Relaxed structures from a DFT study of Gd on B's site in Al7BN8 (Cm)

They can include metastable forms and reference structures, such as a clean host or a free molecule. Learned potentials proposed many of the starting structures, and made any amorphous part.

A periodic cell (Al42B5GdN48), relaxed in r2SCAN with forces of up to 0.30 eV/Å left:
96
Lattice="9.7657 0 0.0055 4.8829 -9.1373 0.0027 -0.0177 0 -10.5579" pbc="T T T"
Al 5.007 -6.078 -10.543
N 12.908 -6.095 -10.541
Al 9.89 -3.061 -10.539
N 8.026 -3.044 -10.544
Al 0.013 -0.001 -10.549
N 3.112 -0.001 -10.492
Al 5.003 0 -10.546
N 10.415 -7.588 -9.703
Al 12.262 -7.592 -9.691
Al 7.378 -7.536 -9.74
Al 2.496 -1.604 -9.741
N 5.531 -1.55 -9.704
Al 7.378 -1.547 -9.693
N 5.489 -7.627 -9.623
Al 2.49 -4.627 -9.641
N 10.372 -4.599 -9.619
N 5.49 -4.54 -9.622
Al 7.374 -4.513 -9.638
N 10.372 -1.511 -9.62
N 8.1 -7.272 -8.064
N 3.217 -1.867 -8.063
Al 4.815 -7.574 -7.872
Al 9.941 -7.512 -7.924
Al 4.936 -4.594 -7.851
Al 5.058 -1.626 -7.925
Al 9.697 -1.565 -7.869
N 12.685 -7.488 -7.814
N 3.031 -4.802 -7.793
Al 9.82 -4.547 -7.848
N 7.916 -4.339 -7.789
N 7.8 -1.652 -7.817
Gd 7.501 -9.135 -7.044
N 5.541 -6.115 -7.002
B 12.208 -6.093 -6.999
Al 7.385 -5.956 -7.011
N 10.605 -6.048 -6.982
Al 2.501 -3.184 -7.014
N 5.721 -3.091 -6.986
B 7.324 -3.049 -7.002
N 10.423 -3.023 -7
N 0.385 0 -7.015
N 5.385 0 -6.993
Al 7.333 -0.001 -6.971
N 12.766 -6.098 -5.393
N 7.883 -3.041 -5.397
Al 4.891 -6.106 -5.277
N 7.996 -6.11 -5.263
Al 5.001 -3.055 -5.251
N 3.114 -3.03 -5.266
Al 9.773 -3.033 -5.274
Al 9.883 -6.084 -5.248
Al -0.008 -0.001 -5.215
N 7.894 -0.001 -5.212
Al 4.967 -0.001 -5.136
N 3.125 -0.001 -4.905
Al 2.499 -4.551 -4.379
N 5.502 -4.606 -4.365
Al 7.382 -4.589 -4.376
N 10.384 -4.533 -4.362
N 5.486 -7.604 -4.342
N 10.411 -7.585 -4.317
Al 12.262 -7.614 -4.33
N 5.527 -1.554 -4.32
Al 7.379 -1.526 -4.333
N 10.369 -1.534 -4.341
Al 7.377 -7.547 -4.234
Al 2.494 -1.592 -4.237
Al 4.958 -7.624 -2.557
Al 9.845 -7.582 -2.555
Al 4.962 -4.566 -2.589
Al 9.844 -4.572 -2.586
N 3.049 -4.463 -2.551
Al 4.962 -1.557 -2.557
Al 9.843 -1.514 -2.555
N 12.815 -7.745 -2.5
N 7.931 -4.678 -2.548
N 7.935 -1.396 -2.502
N 7.929 -7.437 -2.437
N 3.046 -1.704 -2.44
N 5.712 -6.084 -1.738
B 7.361 -6.059 -1.712
N 10.443 -6.069 -1.712
Al 12.28 -6.088 -1.704
B 2.478 -3.082 -1.714
N 5.561 -3.069 -1.713
Al 7.397 -3.053 -1.706
N 10.595 -3.053 -1.734
N 0.684 0 -1.709
Al 2.522 -0.002 -1.692
N 5.706 0 -1.747
B 7.353 -0.002 -1.72
N 7.87 -6.02 -0.181
N 2.988 -3.12 -0.183
N 7.903 -0.002 -0.134
Al 9.77 -6.077 -0.005
Al 4.887 -3.061 -0.007

A periodic cell (Al42B5GdN48, charge +2), relaxed in r2SCAN with forces of up to 0.22 eV/Å left:
96
Lattice="9.7657 0 0.0055 4.8829 -9.1373 0.0027 -0.0177 0 -10.5579" pbc="T T T"
Al 4.864 -9.11 -10.519
N 7.984 -9.095 -10.503
Al 9.892 -9.135 -10.521
Al 5.01 -6.071 -10.531
N 12.917 -6.088 -10.523
Al 4.89 -3.072 -10.541
Al 9.857 -3.067 -10.52
N 8.007 -3.007 -10.531
Al 2.392 -1.57 -10.124
Al 7.418 -7.426 -9.826
N 10.399 -7.571 -9.724
Al 12.228 -7.57 -9.691
Al 7.305 -1.545 -9.658
N 5.535 -7.622 -9.588
Al 2.489 -4.627 -9.611
N 10.375 -4.586 -9.615
N 5.513 -4.546 -9.61
Al 7.389 -4.488 -9.623
N 5.411 -1.556 -9.603
N 10.423 -1.492 -9.565
N 8.162 -7.155 -8.143
Al 4.714 -7.459 -7.894
Al 9.989 -7.493 -7.918
N 12.661 -7.359 -7.844
N 3.059 -4.674 -7.785
Al 4.966 -4.561 -7.835
Al 9.841 -4.52 -7.835
N 7.942 -4.31 -7.783
N 7.76 -1.677 -7.821
Al 9.608 -1.613 -7.846
Al 5.209 -1.521 -7.742
Gd 7.091 -8.977 -7.576
N 3.433 -1.541 -7.066
N 4.938 -9.098 -7.04
Al 12.409 -9.076 -6.961
N 10.522 -9.029 -7.028
N 5.554 -6.111 -6.99
B 12.178 -6.062 -6.993
N 10.61 -5.996 -6.973
Al 7.402 -5.919 -7.035
B 7.329 -3.055 -6.996
N 10.45 -2.987 -6.975
N 5.752 -3.111 -6.944
Al 2.517 -3.164 -6.821
N 3.2 -0.577 -5.723
N 12.743 -6.162 -5.365
N 7.899 -3.035 -5.384
Al 4.869 -6.115 -5.271
N 8.002 -6.089 -5.29
Al 9.88 -6.107 -5.256
Al 5.005 -0.074 -5.322
Al 4.982 -3.104 -5.221
Al 9.778 -3.052 -5.246
Al 9.737 -0.03 -5.189
N 3.121 -3.238 -5.11
N 7.898 -0.021 -5.15
N 10.304 -7.671 -4.356
N 5.522 -7.643 -4.353
Al 7.384 -4.553 -4.384
Al 12.194 -7.667 -4.321
Al 12.224 -4.672 -4.289
N 5.519 -4.648 -4.337
N 10.355 -4.573 -4.335
Al 2.503 -1.713 -4.332
N 5.504 -1.566 -4.332
Al 7.357 -1.537 -4.32
N 10.396 -1.541 -4.335
Al 7.313 -7.341 -4.202
Al 9.86 -7.622 -2.564
Al 4.954 -4.562 -2.574
Al 9.824 -4.589 -2.571
Al 4.965 -1.552 -2.569
Al 9.844 -1.516 -2.554
N 12.799 -7.751 -2.493
Al 4.939 -7.638 -2.55
N 7.955 -7.494 -2.501
N 7.909 -4.674 -2.547
N 3.036 -4.479 -2.488
N 3.043 -1.656 -2.49
N 7.935 -1.396 -2.487
Al 7.389 -9.112 -1.754
N 5.712 -6.088 -1.734
N 10.437 -6.092 -1.729
Al 12.27 -6.108 -1.673
B 7.332 -5.959 -1.716
B 2.46 -3.143 -1.75
N 5.548 -3.059 -1.697
N 10.595 -3.057 -1.711
Al 7.383 -3.035 -1.7
N 0.672 -0.005 -1.676
N 5.711 -0.022 -1.723
B 7.347 -0.022 -1.717
N 7.889 -5.956 -0.245
N 3.015 -3.142 -0.173
N 7.88 -0.008 -0.087
Al 9.788 -6.06 -0.019

A periodic cell (Al42B5GdN48, charge -2), relaxed in r2SCAN with forces of up to 0.15 eV/Å left:
96
Lattice="9.7657 0 0.0055 4.8829 -9.1373 0.0027 -0.0177 0 -10.5579" pbc="T T T"
Al -0.007 -0.008 -10.556
Al 9.855 -9.122 -10.539
Al 4.977 -6.095 -10.542
N 12.877 -6.084 -10.528
N 3.085 -0.009 -10.473
Al 7.369 -1.544 -9.762
Al 7.358 -7.557 -9.698
N 10.386 -7.574 -9.682
Al 12.236 -7.572 -9.658
Al 7.364 -4.511 -9.708
Al 2.486 -1.612 -9.735
N 5.516 -1.544 -9.726
N 5.469 -7.635 -9.612
Al 2.481 -4.612 -9.638
N 10.368 -4.587 -9.619
N 5.477 -4.548 -9.645
N 10.365 -1.517 -9.618
N 3.206 -1.879 -8.061
N 8.076 -7.302 -8.013
Al 4.801 -7.574 -7.864
Al 9.918 -7.523 -7.9
Al 4.93 -4.599 -7.869
N 7.902 -4.362 -7.872
Al 5.049 -1.625 -7.945
N 7.788 -1.639 -7.895
Al 9.675 -1.579 -7.872
N 12.674 -7.484 -7.788
N 3.021 -4.8 -7.789
Al 9.806 -4.532 -7.848
B 7.32 -3.054 -7.079
N 5.534 -6.111 -7.004
B 12.201 -6.098 -6.991
N 10.589 -6.047 -6.981
Al 7.382 -5.935 -6.989
Al 2.486 -3.188 -6.993
N 5.694 -3.098 -7.034
N 10.408 -3.023 -6.976
N 0.342 -0.003 -7.015
Gd 2.577 -0.03 -6.994
N 5.382 -0.013 -6.991
Al 7.332 -0.032 -6.96
N 7.844 -3.033 -5.615
N 12.772 -6.104 -5.39
Al 4.908 -6.09 -5.265
Al 5.032 -3.053 -5.262
N 3.131 -3.025 -5.26
N 7.993 -6.062 -5.236
Al 9.873 -6.077 -5.238
Al 9.703 -3.032 -5.213
N 7.876 -0.041 -5.187
Al 9.733 -0.002 -5.2
Al 4.995 -0.011 -5.122
N 8.034 -9.124 -4.868
N 5.521 -4.594 -4.368
Al 2.509 -4.547 -4.365
N 10.407 -4.548 -4.37
N 10.397 -1.507 -4.363
N 5.481 -7.603 -4.343
N 10.405 -7.58 -4.311
Al 12.257 -7.629 -4.317
Al 7.446 -4.451 -4.293
Al 7.443 -1.66 -4.251
N 5.548 -1.561 -4.317
Al 7.379 -7.518 -4.214
Al 2.504 -1.587 -4.219
Al 4.934 -7.649 -2.552
Al 5.002 -4.577 -2.588
Al 9.743 -4.499 -2.615
Al 9.735 -1.583 -2.594
Al 5.001 -1.542 -2.552
N 12.797 -7.667 -2.491
Al 9.82 -7.556 -2.544
N 3.075 -4.445 -2.542
N 7.911 -7.508 -2.412
N 7.862 -4.896 -2.446
N 3.071 -1.707 -2.429
N 7.866 -1.175 -2.401
Al 7.476 -3.05 -1.909
N 10.55 -9.086 -1.721
B 12.223 -9.059 -1.693
N 5.673 -6.132 -1.715
B 7.35 -6.135 -1.684
N 10.415 -6.023 -1.721
Al 12.253 -6.038 -1.705
B 2.493 -3.076 -1.714
N 5.596 -3.068 -1.735
N 10.634 -3.051 -1.719
N 0.653 -0.043 -1.72
Al 2.493 -0.041 -1.682
N 3.009 -3.118 -0.174
N 12.768 -9.082 -0.088
N 7.857 -6.072 -0.136
N 8.036 -3.043 -0.071
Al 9.755 -6.065 -0.013
Al 4.91 -3.063 -0.043
Al 9.894 -3.056 -0.001

A periodic cell (Al42B5GdN48, charge -1, atomic moments summing to 0.4 μB), relaxed in r2SCAN with forces of up to 0.14 eV/Å left:
96
Lattice="9.7657 0 0.0055 4.8829 -9.1373 0.0027 -0.0177 0 -10.5579" pbc="T T T"
Al -0.001 -0.004 -10.553
Al 9.866 -9.128 -10.54
Al 4.987 -6.087 -10.542
N 12.887 -6.089 -10.534
Al 9.879 -3.056 -10.546
N 3.094 -0.005 -10.481
N 10.395 -7.579 -9.692
Al 12.244 -7.581 -9.673
Al 7.364 -7.546 -9.719
Al 7.364 -4.511 -9.675
Al 2.488 -1.608 -9.738
N 5.519 -1.547 -9.716
Al 7.37 -1.544 -9.727
N 5.475 -7.631 -9.617
Al 2.481 -4.619 -9.639
N 10.365 -4.591 -9.618
N 5.478 -4.543 -9.634
N 10.366 -1.514 -9.618
N 3.209 -1.879 -8.064
N 8.084 -7.284 -8.04
Al 4.803 -7.573 -7.869
Al 9.925 -7.518 -7.912
Al 4.929 -4.598 -7.86
Al 5.05 -1.626 -7.936
N 7.791 -1.645 -7.856
Al 9.681 -1.572 -7.87
N 12.675 -7.485 -7.799
N 3.021 -4.801 -7.79
Al 9.809 -4.537 -7.847
N 7.904 -4.35 -7.832
N 5.532 -6.113 -7.003
B 12.199 -6.095 -6.998
N 10.591 -6.047 -6.983
Al 7.378 -5.945 -7.001
Al 2.489 -3.186 -7.001
N 5.702 -3.096 -7.011
B 7.317 -3.052 -7.041
N 10.411 -3.022 -6.985
N 0.352 -0.001 -7.014
Gd 2.588 -0.018 -7.015
N 5.377 -0.007 -6.991
Al 7.325 -0.017 -6.966
N 7.857 -3.039 -5.516
N 12.764 -6.102 -5.39
Al 4.895 -6.096 -5.27
N 7.99 -6.088 -5.25
Al 5.011 -3.054 -5.257
N 3.118 -3.028 -5.261
Al 14.622 -9.136 -5.201
Al 9.874 -6.082 -5.244
Al 9.735 -3.033 -5.241
N 7.878 -0.021 -5.198
Al 4.976 -0.007 -5.128
N 8.018 -9.132 -4.876
N 5.51 -4.598 -4.367
Al 2.499 -4.55 -4.371
N 10.391 -4.544 -4.367
N 10.377 -1.518 -4.353
N 5.478 -7.603 -4.343
N 10.401 -7.583 -4.313
Al 12.253 -7.621 -4.321
Al 7.41 -4.529 -4.339
N 5.535 -1.558 -4.317
Al 7.408 -1.589 -4.291
Al 7.373 -7.533 -4.222
Al 2.493 -1.591 -4.226
Al 4.942 -7.637 -2.554
Al 4.979 -4.572 -2.588
Al 9.791 -4.532 -2.6
Al 4.978 -1.547 -2.553
Al 9.784 -1.55 -2.575
N 12.801 -7.702 -2.493
Al 9.828 -7.568 -2.547
N 7.889 -4.805 -2.491
N 3.06 -4.452 -2.546
N 7.916 -7.473 -2.422
N 3.056 -1.706 -2.433
N 7.893 -1.264 -2.44
Al 7.437 -3.049 -1.809
N 10.563 -9.109 -1.73
B 12.227 -9.096 -1.703
N 5.686 -6.109 -1.725
B 7.352 -6.097 -1.698
Al 12.263 -6.06 -1.704
N 10.425 -6.043 -1.717
B 2.485 -3.077 -1.712
N 5.579 -3.067 -1.727
N 10.611 -3.051 -1.721
N 0.664 -0.023 -1.715
Al 2.503 -0.022 -1.684
N 7.859 -6.046 -0.158
N 2.998 -3.119 -0.179
N 12.772 -9.107 -0.107
Al 9.759 -6.069 -0.01
Al 4.899 -3.062 -0.028
N 8.034 -3.042 -0.031

A periodic cell (Al105B14GdN120), relaxed in r2SCAN with forces of up to 0.12 eV/Å left:
240
Lattice="9.7746 -9.1373 5.2844 -9.7746 -9.1373 -5.2844 4.8652 -9.1373 -10.5552" pbc="T T T"
N -1.683 -20.165 -13.352
N -1.683 -16.384 -13.353
Al -4.951 -16.686 -13.161
Al 0.042 -22.881 -13.127
Al 0.042 -13.669 -13.126
N 0.843 -21.37 -12.266
Gd -2.289 -18.274 -12.326
N 0.477 -18.275 -12.271
N -4.247 -15.225 -12.277
N 0.843 -15.18 -12.266
Al -2.402 -15.073 -12.283
N 2.982 -21.334 -10.667
N 2.982 -15.216 -10.666
N -1.927 -12.177 -10.669
Al -4.915 -15.234 -10.557
Al -0.034 -12.18 -10.552
N 3.113 -24.366 -10.529
Al 0.111 -21.324 -10.524
Al 4.871 -21.326 -10.544
N 3.077 -18.275 -10.537
N -1.778 -15.246 -10.539
Al 0.111 -15.226 -10.524
Al 4.871 -15.224 -10.545
N 3.113 -12.184 -10.529
Al 4.867 -9.138 -10.536
Al 0.054 -18.275 -10.412
N -1.784 -18.275 -10.165
Al 2.443 -10.7 -9.654
N 5.49 -25.903 -9.625
Al 2.47 -22.877 -9.637
N 5.491 -22.822 -9.626
N 0.645 -19.815 -9.597
Al 2.507 -19.787 -9.625
N 5.463 -19.817 -9.627
Al 2.507 -16.763 -9.625
N -4.303 -16.731 -9.625
N 0.645 -16.735 -9.597
N 5.464 -16.733 -9.627
N -4.285 -13.739 -9.644
Al -2.405 -13.732 -9.637
N 0.588 -13.675 -9.629
Al 2.47 -13.673 -9.637
N 5.491 -13.728 -9.626
N 0.575 -10.683 -9.639
N 5.49 -10.648 -9.624
Al -2.415 -16.674 -9.505
Al 4.931 -22.841 -7.852
Al -4.824 -13.703 -7.865
Al 4.93 -13.71 -7.852
Al -4.82 -10.673 -7.865
Al 4.823 -10.727 -7.876
Al 0.064 -10.646 -7.853
N 3.017 -22.958 -7.799
N 7.9 -22.594 -7.782
N 7.902 -19.894 -7.794
Al 0.062 -19.824 -7.828
Al 4.937 -19.781 -7.843
Al 9.819 -19.799 -7.845
N 3.027 -19.67 -7.783
N 3.027 -16.881 -7.783
Al 4.937 -16.769 -7.843
Al 9.819 -16.752 -7.845
Al 0.062 -16.727 -7.828
N 7.902 -16.657 -7.794
N 7.9 -13.956 -7.782
N -1.859 -13.831 -7.795
Al 0.051 -13.72 -7.849
N 3.016 -13.592 -7.798
N -6.736 -10.784 -7.809
N 2.947 -10.837 -7.811
N -1.855 -10.533 -7.798
N 2.947 -7.439 -7.811
N -1.861 -16.573 -7.704
N 0.648 -21.331 -6.97
Al 2.486 -21.319 -6.971
N 5.682 -21.309 -7.01
B 7.33 -21.289 -7.013
N 10.415 -21.305 -6.979
N 0.8 -18.275 -7.005
B 2.442 -18.275 -6.988
N 5.524 -18.275 -6.982
Al 7.361 -18.275 -6.967
N 10.579 -18.275 -6.999
B 7.33 -15.261 -7.013
N -4.082 -15.229 -7.002
B -2.436 -15.236 -6.957
N 0.648 -15.22 -6.97
Al 2.487 -15.231 -6.97
N 5.683 -15.241 -7.01
N 10.415 -15.246 -6.98
Al 7.373 -12.34 -6.998
B -7.313 -12.221 -7.02
N -4.23 -12.19 -7.014
Al -2.392 -12.184 -6.987
N 0.787 -12.191 -7.007
B 2.406 -12.181 -7.008
N 5.527 -12.188 -6.993
N -4.07 -9.137 -7.029
B -2.429 -9.137 -7.008
N 0.669 -9.138 -6.997
Al 2.526 -9.138 -6.974
N 5.237 -9.138 -7.014
N -6.785 -12.239 -5.498
N 2.965 -18.275 -5.396
N 12.736 -18.275 -5.372
N -1.921 -15.218 -5.36
N 7.847 -15.236 -5.385
N 2.955 -12.174 -5.398
N -1.879 -9.137 -5.423
N 2.956 -6.101 -5.398
Al 5.005 -21.32 -5.251
Al 4.866 -18.275 -5.268
Al -0.02 -15.226 -5.258
Al 5.005 -15.229 -5.251
Al 9.74 -15.233 -5.268
Al -4.883 -12.189 -5.299
N -1.757 -12.199 -5.26
Al 0.11 -12.196 -5.253
Al 4.859 -12.178 -5.273
N 7.996 -12.166 -5.254
Al -4.737 -9.138 -5.268
Al 0.01 -9.138 -5.285
Al 0.109 -6.079 -5.253
N 3.128 -21.322 -5.249
Al 0.117 -18.275 -5.241
N 7.997 -18.275 -5.246
Al 9.867 -18.275 -5.25
N 3.127 -15.227 -5.249
N -6.636 -9.138 -5.231
N 3.021 -9.137 -5.196
Al 4.868 -9.137 -5.196
Al -7.265 -10.736 -4.483
Al -7.265 -7.54 -4.483
Al 2.487 -19.83 -4.362
N 5.488 -19.772 -4.356
Al 7.367 -19.765 -4.354
N 5.488 -16.777 -4.356
Al 7.368 -16.785 -4.354
Al 2.487 -16.719 -4.362
N 10.349 -16.729 -4.355
Al 12.217 -16.713 -4.37
Al 2.484 -13.732 -4.374
N 5.489 -13.673 -4.359
Al 7.37 -13.68 -4.354
N -4.208 -10.688 -4.417
Al -2.349 -10.684 -4.398
N -4.208 -7.587 -4.417
Al -2.35 -7.591 -4.397
Al 2.484 -4.543 -4.374
N 0.605 -19.823 -4.348
Al -2.399 -16.783 -4.347
N 0.605 -16.727 -4.348
N -4.294 -13.679 -4.349
Al -2.407 -13.667 -4.35
N 0.606 -13.732 -4.349
N 10.363 -13.738 -4.345
N 5.472 -10.682 -4.341
N 0.564 -10.647 -4.341
Al 2.439 -10.644 -4.338
N 0.565 -7.628 -4.341
Al 2.439 -7.631 -4.338
N 0.606 -4.544 -4.349
Al 7.359 -10.738 -4.221
Al -4.708 -10.771 -2.651
Al -4.708 -7.504 -2.651
Al 0.075 -16.764 -2.569
Al 9.839 -16.767 -2.568
Al 4.954 -16.739 -2.58
Al 0.07 -13.693 -2.577
Al 4.951 -13.708 -2.581
Al 9.825 -13.693 -2.565
Al 0.035 -10.666 -2.562
Al 4.93 -10.65 -2.558
Al 0.036 -7.609 -2.562
Al 4.93 -7.623 -2.557
Al 0.07 -4.583 -2.576
N -1.844 -16.882 -2.507
N 7.92 -16.879 -2.514
N 3.038 -16.628 -2.525
N 3.031 -13.808 -2.543
N -1.843 -13.584 -2.512
N 7.915 -13.581 -2.511
N -1.889 -10.772 -2.515
N 3.018 -10.532 -2.508
N 3.018 -7.742 -2.508
N -1.889 -7.503 -2.515
N -1.843 -4.691 -2.512
N 3.031 -4.467 -2.543
N 7.913 -10.839 -2.419
N 0.664 -18.275 -1.698
Al 2.508 -18.275 -1.702
Al -2.385 -15.234 -1.7
N 0.816 -15.221 -1.738
B 2.462 -15.192 -1.736
N 5.544 -15.221 -1.73
Al 7.382 -15.228 -1.702
N 10.562 -15.221 -1.722
B 12.181 -15.232 -1.724
B -2.425 -12.223 -1.694
N 0.646 -12.178 -1.711
Al 2.488 -12.178 -1.701
N 5.692 -12.182 -1.718
B 7.338 -12.175 -1.673
Al -2.459 -9.137 -1.699
N 0.802 -9.138 -1.728
B 2.439 -9.137 -1.709
N 5.535 -9.137 -1.706
Al 7.378 -9.137 -1.671
B -2.425 -6.052 -1.694
N 0.646 -6.097 -1.711
Al 2.488 -6.097 -1.701
N 0.816 -3.054 -1.738
Al -2.385 -3.041 -1.7
N 2.989 -15.174 -0.214
N 7.854 -12.194 -0.076
N 2.971 -9.138 -0.117
Al 0.122 -15.22 0.018
Al 4.892 -15.224 -0.015
N 8.017 -15.214 0.024
N 3.126 -12.167 0.025
Al 5.003 -12.179 0.034
Al 9.755 -12.187 0.027
Al 0.104 -9.138 0.021
Al 4.873 -9.138 0.013
N 3.126 -6.109 0.025
Al 5.003 -6.096 0.034
Al 0.121 -3.055 0.018
N 8.014 -9.138 0.052
Al 2.506 -13.66 0.912
N 5.48 -13.734 0.936
Al 7.367 -13.745 0.934
Al 2.484 -10.681 0.92
N 5.493 -10.633 0.934
Al 7.375 -10.63 0.938
Al 2.485 -7.594 0.92
N 5.494 -7.642 0.933
Al 2.506 -4.616 0.912
Al 9.85 -10.649 2.716
N 7.931 -10.531 2.777
B 7.345 -9.138 3.575
